Calculated properties

PtOF2 [Pca2_1], vacancy on the platinum sublattice (V_{Pt}) / HSE / double acceptor level (-/2-) above E_v: 1.65 eV / double acceptor level (-/2-) below E_c: 0.76 eV
zinc-blende carborundum, carbon-site sulfur (S_{C}) / HSE / total magnetic moment in charge state +2: 0 Bohr magnetons
melilite-type distrontium zinc disilicate, vacancy on the oxygen sublattice (V_{O}), 4e Wyckoff site, (x, y, z) = (0.36, 0.86, 0.74) / DD-RSH-CAM (remark: further charges may be stable) / transition level (2+/0) above E_v: 4.68 eV / transition level (2+/0) below E_c: 3.49 eV
HfSe3 (hafnium triselenide) [P2_1/m], (10-1) face, terminated by half a layer of Se, with Hf, half a layer of Se and Se beneath / r2SCAN+rVV10 / surface energy: 0.40 J m-2
Ag2Zr(SeO3)2F2 [Cmce], vacancy on the zirconium sublattice (V_{Zr}) / r2SCAN with HSE06 band edges (remark: further charges may be stable) / transition level (3-/4-) above E_v: 2.59 eV / transition level (3-/4-) below E_c: 1.16 eV
ZnSiAs0.219P1.781 [I-42d], random alloy / r²SCAN / alloy mixing energy E_mix: 2.7 meV per atom / mixing enthalpy interaction parameter: 0.056 eV per shared site / ρ: 3.57 g/cm^3 / (V − V_Vegard)/V_Vegard: 0.0 %
Ag2SnTe3 [Cmc21], (100) surface, ending in AgTe over SnTe, from the bulk band edges / HSE / conduction band minimum below the vacuum level: 4.51 eV
Mg2SeS [R-3m], interstitial Mg, in the growth that favours it most / r2SCAN with HSE06 band edges (remark: further charges may be stable) / defect formation energy of the +2 charge state for E_F at the valence band edge: -1.11 eV / defect formation energy of the +1 charge state for E_F at the valence band edge: 1.59 eV
ordered Mg0.25Cd0.25Zn0.5S [I-42m], (110) face, Zn2S2-terminated, with MgCdS2 beneath, from the bulk band edges / HSE / conduction band minimum below the vacuum level: 3.88 eV
Ca2Al2Sn2O9 [Pbcn], aluminum-site magnesium (Mg_{Al}) / r2SCAN with HSE06 band edges / number of unpaired electrons in the +2 charge state: 1 / number of unpaired electrons in the +1 charge state: 0.00 / number of unpaired electrons in the 0 charge state: 1 / number of unpaired electrons in the -1 charge state: 0.00
YAu [Cmcm], (010) face, Y-terminated, with Au beneath / r²SCAN / directionally averaged tensile surface stress: 1.0 N/m
MgO [Fm-3m], In migration by the interstitial mechanism, rock-salt, charge +1 / HSE / migration barrier in all three dimensions: 1.16 eV
Cu2MnSiSe4 [Pmn21], (010) surface, ending in 2 Se over 2 Cu, from the bulk band edges / r²SCAN / VBM depth below vacuum: 5.07 eV
C15 SrPt2, (100) face, terminated by 2 Pt, with Sr beneath and, on the other side, Sr-terminated, with 2 Pt beneath / r²SCAN / mean surface energy γ: 1.29 J m-2 / mean tensile surface stress averaged over in-plane directions: 1.9 N/m
ScPdGa [Pnma], (101) face, Ga-terminated, with Pd beneath / r²SCAN / surface energy: 1.38 J m-2
CaBiO2Cl [P2_1/m], chlorine vacancy (V_{Cl}) diffusion, ion charge: -1, path: the easiest that leads in all three directions / r2SCAN on a learned potential's paths / 3D migration barrier: 4.76 eV